Within HSE12s, TaGe [F4̄3m] is found to have a density of states within about 0.4 eV of the Fermi level of 0.550 states/eV per atom.
A neutral Pt vacancy (site 4 of 4) in HfPt₉Zn₂ [P4/mmm] (supercell of 24 atoms) was studied in HISS, where its density of states within about 0.4 eV of the Fermi level equals 0.490 states/eV per atom.
Within HSE, Pt substituting for Rh in C15 LaRh2 [Fd-3m] (1 in 16) (remark: doubtful) is found to have a density of states within about 0.4 eV of the Fermi level of 0.400 states/eV per atom.
Within GGA-PBEsol, N at the O position (site 2 of 2) in LiRuO₃ [C2/m] (16.7% N doping) is found to have a density of states within about 0.4 eV of the Fermi level of 0.469 states/eV per atom.
Nb at the Ti position (12-fold site) in Ti₂As [P31m] (1 of 18 replaced) was studied in GGA-PBEsol, where its density of states within about 0.4 eV of the Fermi level equals 0.935 states/eV per atom.
Within r²SCAN+D3(BJ)-ATM, Sc₄AsTe₃ [Cmmm] is found to have a density of states within about 0.4 eV of the Fermi level of 0.556 states/eV per atom.
Pt₅PdZn₂ [Pbam] was studied in r²SCAN, where its density of states within about 0.4 eV of the Fermi level equals 0.766 states/eV per atom.
Within BEEF-vdW, BaMg6Zn4 [P-6m2] (remark: doubtful) is found to have a density of states within about 0.4 eV of the Fermi level of 0.417 states/eV per atom.
Within N12-SX, Mg substituting for Si (next to 6 Si) in GeSi7 [R-3m] (1 in 28) is found to have a density of states within about 0.4 eV of the Fermi level of 0.400 states/eV per atom.
A neutral Cd interstitial in CdPd₃O₄ [Pm3̄n] (supercell of 32 atoms) was studied in r²SCAN, where its density of states within about 0.4 eV of the Fermi level equals 0.212 states/eV per atom.
Within SCAN+rVV10, Hf at the Ta position in ordered Ta₀.₅Nb₀.₅VN₂ [P6̄m2] (1 of 4 replaced) is found to have a density of states within about 0.4 eV of the Fermi level of 0.318 states/eV per atom.
Within HSE, Ga substituting for In in Mg8Ag2In [Imm2] (1 in 4) is found to have a density of states within about 0.4 eV of the Fermi level of 0.280 states/eV per atom.
Sc₂AsO [R3̄m] was studied in GGA-PBEsol, where its density of states within about 0.4 eV of the Fermi level equals 0.398 states/eV per atom.
Within HSE, Ga at the Sn position in Zr₆IrSn₂ [P6̄2m] (1 of 6 replaced) is found to have a density of states within about 0.4 eV of the Fermi level of 0.719 states/eV per atom.
A neutral Y-on-Al antisite defect in Y₃MnAl₃Ge₂ [P6̄2m] (supercell of 27 atoms) was studied in HSE12s (remark: not the ground state), where its density of states within about 0.4 eV of the Fermi level equals 0.393 states/eV per atom, its spin polarisation near the Fermi level equals -8.95 %, its net spin moment of the cell equals 10.2 μB and its largest spin moment on one atom equals 4.232 μB.
ScTi₂Al₄ [I4/mmm] was studied in GGA-PBEsol, where its density of states within about 0.4 eV of the Fermi level equals 0.901 states/eV per atom.
Co at the Ni position in UNi₄Zn [F4̄3m] (1 of 16 replaced) was studied in LDA, where its density of states within about 0.4 eV of the Fermi level equals 1.222 states/eV per atom.
Within r²SCAN-L, a neutral Ti vacancy in TiCoPdGa [I4̄m2] (supercell of 32 atoms) is found to have a density of states within about 0.4 eV of the Fermi level of 0.528 states/eV per atom.
Ba2GaSi3 [Fmmm] was studied in HSE12s, where its density of states within about 0.4 eV of the Fermi level equals 0.412 states/eV per atom.
Within r²SCAN, Zr₅Ga₂Sb [Fmmm] is found to have a density of states within about 0.4 eV of the Fermi level of 1.057 states/eV per atom.
Within GAM, Sc₂HfIn [P4/mmm] is found to have a density of states within about 0.4 eV of the Fermi level of 0.979 states/eV per atom.
Au at the Pd position in MgPd₂Ag [P4/mmm] (1 of 16 replaced) was studied in r²SCAN (remark: doubtful: the average over energy may be far from the value at the Fermi level itself, and can even change the other way), where its density of states within about 0.4 eV of the Fermi level equals 0.286 states/eV per atom.
Nb2CrPt9 [P4/mmm] was studied in GGA-PBEsol, where its density of states within about 0.4 eV of the Fermi level equals 0.657 states/eV per atom, its spin polarisation near the Fermi level equals 36.13 % and its largest spin moment on one atom equals 3.357 μB.
Within r²SCAN, P at the Te position in Cu₃NiTe₄ [P4̄3m] (1 of 16 replaced) is found to have a density of states within about 0.4 eV of the Fermi level of 0.687 states/eV per atom.
Within r²SCAN+SOC, K at the Sr position in Ba₃Sr₂In₄ [P3̄m1] (1 of 8 replaced) is found to have a density of states within about 0.4 eV of the Fermi level of 0.735 states/eV per atom.
In at the Mg position in MgSc₃Au₂ [Pmc2₁] (1 of 4 replaced) was studied in LDA, where its density of states within about 0.4 eV of the Fermi level equals 0.728 states/eV per atom.
TiPdGe [P-62m] was studied in GGA-PBEsol, where its density of states within about 0.4 eV of the Fermi level equals 0.638 states/eV per atom.
Within rev-vdW-DF2, I at the Te position (site 2 of 2) in mitrofanovite Pt₃Te₄ [R3̄m] (1 of 16 replaced) is found to have a density of states within about 0.4 eV of the Fermi level of 0.349 states/eV per atom.
Within GGA-PBEsol, Y6As2PS3 [P-1] is found to have a density of states within about 0.4 eV of the Fermi level of 0.302 states/eV per atom.
Within TM, La2Au4GaSi3 [P-4m2] is found to have a density of states within about 0.4 eV of the Fermi level of 0.369 states/eV per atom.
A neutral Si interstitial in Sn₃Ge₃Si [Imm2] (supercell of 28 atoms) was studied in r²SCAN+SOC, where its density of states within about 0.4 eV of the Fermi level equals 0.170 states/eV per atom.
Ti substituting for Ta in TaRuNiCu [Pmmm] (1 in 8) was studied in HSEsol, where its density of states within about 0.4 eV of the Fermi level equals 0.168 states/eV per atom.